First-principles data

formula & space group & case & method & remark & surface energy σ [J m⁻²] \\
\hline
Zr5Ti4Ir4 (1 0 1) surface & I4/m & film thickness 4.0 Å & MS1 & doubtful: it includes the strain energy of another functional's geometry & 2.01 \\
W5Mo3 (1 1 0) surface & P4/mmm & film thickness 4.4 Å & r2SCAN meta-GGA & - & 3.18 \\
Pd4Au5 (1 0 0) surface & I4/mmm & film thickness 8.5 Å & DFT-LDA & doubtful: it includes the strain energy of another functional's geometry & 1.95 \\
CeIrSb (0 1 0) surface & Pnma & film thickness 9.1 Å & DFT (PBEsol) & - & 1.25 \\